First-principles data

Crystal & Symmetry & Case & Theory & Remark & Result \\
\hline
ScSb3S6 & #148 & carriers: electrons, level: amset-hse06, length: 25, thickness: 8, oxide: 2, gates: 2, supply: 1.5, off: -16, permittivity: 34.1 & a transistor's simulation (drift-diffusion, with an input set by hand) & with a chosen input; with a gap too narrow to bar tunnelling & NMOS drive current 83 μA/μm; subthreshold swing (SS) of the n-channel transistor 87 mV per decade; n-MOSFET drain-induced barrier lowering 174 mV/V \\
Sr2AuSb & #225 & carriers: electrons, level: amset, length: 16, thickness: 5, oxide: 1, gates: 2, supply: 0.7, off: -8 & DEVSIM, from AMSET on r2SCAN's bands & with a gap too narrow to bar tunnelling & NMOS drive current 932 μA/μm \\